DFT results

Compound	Case	Method	Remark	ΔEB(Ga 2p) with respect to the pristine-film Ga average [eV]
amorphous oxide with a metal composition of In:Ga:Zn = 4:2:3	Ga atom (neighbours O at 1.80, 1.83 and 1.94 Å; H at 1.58 Å; nearest metal Zn at 2.93 Å; 1.58 Å from the defect) at an O vacancy holding two H (charge +2; as one H on metal and a hydroxyl; the missing O was bonded to 1 In, 1 Ga and 2 Zn; nearest metals Ga at 1.8 Å, Zn at 2.1 Å, In at 2.5 Å, Zn at 2.9 Å and Zn at 3.5 Å)	HSE06 ΔSCF on r2SCAN geometries	not checked against measurements; a learned potential made the glass; without the cell's charged background, about 0.2 eV higher per unit of positive charge	0.43